Simulation summary

α-Ga2O3 (R-3c), Mg on Ga's site, charge -1 by HSE06 hybrid DFT -> separation between the magnesium atom and each of its 3 nearest oxygen atoms 2.00 Å, radial force constant kr between Mg and each of its 3 nearest O neighbours 4.6 eV/Å², Mg–O distance (4th to 6th nearest O atoms) 2.12 Å, Mg–O stretching force constant for the 4th to 6th nearest O atoms 1.2 eV/Å²
amorphous Si3N4 with 4.3 NH2 and 4.3 NH per nm², reaction N-H* + MoO2Cl2 → N-MoO2Cl* + HCl at a full inhibitor layer of CF3COOH (bound by CF3COOH + NH2* → C2O2F3* + NH3; 3.4 per nm²), 1.16 nm² cell by optB88-vdW//r2SCAN+rVV10 (remark: not checked against measurements; its edge-sharing tetrahedra may be unusually reactive; one patch of a glass that a learned potential made; the slab has a lower form) -> transition-state energy relative to the separated reactants 0.51 eV, activation barrier from the adsorbed state 1.33 eV, adsorbed-product state energy with respect to the isolated reactants 0.21 eV, overall reaction energy, separated reactants to separated products 0.10 eV
zinc-blende aluminum phosphide, point defect Be_Al, defects of charge -1 at 1 × 10²⁰ cm⁻³, no scattering by free electrons or holes by r2SCAN + T-matrix and Boltzmann transport (remark: this method missed its lab check on dopants that give free carriers; the defect's scattering is probably a little low) -> decrease in the lattice contribution to the thermal conductivity at 300 K 22 %, additional thermal resistivity at 300 K 2.7 m K/kW
atomic oxygen bound to Rh(111) in the presence of 1.3 preadsorbed Cp ligands per nm², slab area 1.57 × 10⁻¹⁴ cm² per cell by optB88-vdW//rev-vdW-DF2 (remark: the same calculation in rev-vdW-DF2 missed its lab check on clean surfaces; the clean surface's cell may differ in width) -> adsorption energy difference from the bare surface (positive if weaker) -0.01 eV
slab model of the orthorhombic Pca21 ZrO₂ (011) surface (free-standing, 8 cation layers), polar c direction, ε∥ = -1.5% (biaxial), each 37 Å² cell carrying 1 extra OH⁻ on its positive surface and 1 extra H⁺ on its negative surface by HSE06 on r2SCAN+rVV10 geometries (remark: not checked against measurements; rough, as the bare film leaves this phase) -> adsorption energy ΔE_ads of H₂O on the bare slab, normalized per pair of surface charges added (negative if stabilizing) -0.458 eV
a-InGaZnO (In:Ga:Zn = 3:1:1), O atom (bonded to 2 In and 2 Zn; 3.15 Å from the defect) at interstitial H (charge -1; as H on metal; nearest metals Zn at 1.6 Å, Zn at 1.7 Å, In at 2.6 Å, In at 2.7 Å and In at 3.5 Å) by HSE06 on r2SCAN geometries (remark: such values missed their lab check; a learned potential made the glass; usually not the lowest form at this charge; includes a lasting rearrangement of the glass; the sign means little, as η is near 1) -> ¹⁷O quadrupole coupling constant (C_Q) 2.19 MHz
amorphous HfO2 with 6.7 OH per nm², butylphosphonic acid adsorbed, 1.19 nm² cell by transition-state theory on r2SCAN+rVV10 (remark: not checked against measurements; one patch of a glass that a learned potential made) -> molecular desorption activation energy from the local Arrhenius slope at 250 °C 2.20 eV, log10 of the desorption prefactor of the molecularly adsorbed species in s⁻¹ at 250 °C 20.8, common logarithm of k_des in s⁻¹ for the molecularly adsorbed species leaving intact at 150 °C -5.4, common logarithm of k_des in s⁻¹ for the molecularly adsorbed species leaving intact at 250 °C -0.3, common logarithm of k_des in s⁻¹ for the molecularly adsorbed species leaving intact at 350 °C 3.0, common logarithm of k_des in s⁻¹ for the molecularly adsorbed species leaving intact at 450 °C 5.5
an O vacancy near the interface of amorphous SiO2 on amorphous InGaZnO4 (model 2), 0.4 Å into the amorphous SiO2 from interface 1 by r2SCAN meta-GGA (remark: one site in one model; shallow levels aren't counted; includes a wider rearrangement of the stack) -> stable charge state at the VBM of amorphous InGaZnO₄ 2 e, defect charge state with the Fermi level at the conduction band edge of amorphous InGaZnO₄ 0.00 e
SiOCH, modeled as methylated amorphous SiO₂ with 2.8 Si-CH₃ and 1.4 OH per nm², reaction O-H* + RuCp2 → O-Ru(C5H5)* + CpH (RuCp2 = bis(cyclopentadienyl)ruthenium) at a full inhibitor layer of acetic acid (bound by AcOH + OH* → C2H3O2* + H2O; 0.7 per nm²), 1.45 nm² surface unit cell, gas-phase pressure of 10 Pa by transition-state theory on HSE06-D3(BJ)//r2SCAN+rVV10 (remark: not checked against measurements; one patch of a glass that a learned potential made; the slab may have a lower form; with estimated vibrations) -> base-10 logarithm of the per-site net rate in s⁻¹ at 150 °C, assuming no competing reactions -25.9, base-10 logarithm of the per-site net rate in s⁻¹ at 250 °C, assuming no competing reactions -20.3, base-10 logarithm of the per-site net rate in s⁻¹ at 350 °C, assuming no competing reactions -16.9
InGaZnO₄ in a low-density amorphous state at 5.24 g/cm³, hydroxyl's O at interstitial H (charge +1) by r2SCAN ΔSCF (remark: a learned potential made the glass; without the cell's charged background, about 0.2 eV higher per unit of positive charge; some sites aren't minima in HSE06; some sites include a lasting rearrangement of the glass) -> site-averaged oxygen 1s core-electron binding energy shift (ΔCEBE) for the 3 sites bonded to 1 indium and 1 gallium atoms, relative to the oxygen mean in the defect-free film 1.65 eV, site-averaged O 1s CLS in 1 In + 1 Ga + 1 Zn coordination (3 sites, site BE minus mean O BE in the defect-free film) 2.01 eV, site-averaged oxygen 1s core-electron binding energy shift (ΔCEBE) for the 3 sites bonded to 1 indium and 2 zinc atoms, relative to the oxygen mean in the defect-free film 2.08 eV
polar orthorhombic (Pca21) Hf0.5Zr0.5O2 with Al on 6.25% of the cation sites and compensating vacancies on 1.56% of the O sites, stress-free, one quasi-random Hf15Zr15Al2O63 cell by DFT (PBEsol) -> average clamped static dielectric constant 26.8, static dielectric constant along the long a axis at fixed strain 21.6, static dielectric tensor component ε22 at constant strain 27.2, polar-axis (c) static dielectric constant, strain-clamped 31.7
clean Si(001)-2×1, strained by −3.0% in its plane, with its top layer of Bi, reaction 2 Bi (top layer) → Bi2(g) + a dimer vacancy (desorption of a group V dimer) at the two atoms of one dimer (bare Bi and bare Bi), slab model with a 2.22 nm² lateral cell by HSE06-D3(BJ)//r2SCAN+rVV10 (remark: not checked against measurements; for the first to leave a perfect terrace) -> ΔE_rxn (separated products) 3.44 eV
two-atom system of uncharged H and Ta in free space, spin-polarized (unrestricted), lowest state found by scalar-relativistic CCSD(T) (remark: unlike r2SCAN's) -> net number of unpaired spins at a separation of 0.15 Å 4, net number of unpaired spins at a separation of 0.2 Å 4, net number of unpaired spins at a separation of 0.25 Å 4, net number of unpaired spins at a separation of 0.3 Å 4, net number of unpaired spins at a separation of 0.35 Å 4, net number of unpaired spins at a separation of 0.4 Å 4
hcp Ru(0001) with 7.9 F atoms per nm², deposited at random and annealed, mean of 2 samples, 101 Å² surface cell by PBEsol + Boltzmann transport (remark: the same calculation in r2SCAN missed its lab check) -> non-specularity 1 − p of electron scattering (0 if specular) 0.495, surface-scattering contribution to the resistivity–thickness product per surface, thick-film limit 3.56 μΩ cm nm
the reaction NH2* + NH* → NH3* + N* on N/Ti-terminated TiN(100) by harmonic transition-state theory on rev-vdW-DF2 (remark: this method missed its lab check on barriers; a lower minimum than the products' lies just after the saddle) -> log10 of the backward rate constant in site⁻¹ s⁻¹ at 300 °C and unit coverages 11.6
adsorbate-free cubic-phase TaN(100) with structural distortion, surface Ta atom (bonded to 5 N, and to O of the adsorbate; 0.5 Å below the adsorbate-free surface's top heavy atom) beside reacted H2O (split into OH (on Ta) and H (on N)), coverage 0.65 × 10¹⁴ cm⁻² by RPBE ΔSCF on r2SCAN+rVV10 geometries (remark: its lab check passed, but had no case like this; the thin slab distorts; the surface is metastable, as it has a lower form; the slab is probably too thin, so it may be 0.4 eV off; other products may be lower) -> binding energy offset of the tantalum 4f7/2 photoemission peak from the substrate's own peak 0.36 eV